Calculated properties

* interstitial In atom in amorphous hydrogenated silicon carbonitride, a-SiCN:H, containing 21 at.% H, total charge +2, E$_{F}$ halfway between the band edges, sample mean over cells with the metal at each cell's lowest-energy site: HSE06 on r2SCAN geometries (remark: not checked against measurements; the glass is a bond-switching model; the guest binds to a flaw of the glass in some cells; the glass settled further in some cells; charge or spin leaves the guest in some cells) solution energy (atomic In reference) 0.93 eV
* 4H-silicon carbide, Ge-O pair (Ge$_{Si}$–O$_{C}$), 4H polytype, charge +1, spin 1/2, on the hexagonal site of C and the quasi-cubic site of Si, about Cs symmetry, nucleus: C with 3 Si at 1.87 to 1.88 Å and 1 Ge at 1.93 Å, 1.93 Å from the atom with the most spin, mean of 2 alike: HSE06 hybrid DFT ¹³C isotropic hyperfine parameter a$_{iso}$ 7.12 MHz, ¹³C anisotropic hyperfine parameter b (A∥ = a + 2b) 3.82 MHz, spin-up minus spin-down electron count in the atom's Voronoi cell 0.040 electrons, spin-up minus spin-down s occupation in the atom's PAW sphere 0.002 electrons, N$_{p}$↑ − N$_{p}$↓ in the atom's PAW sphere 0.013 electrons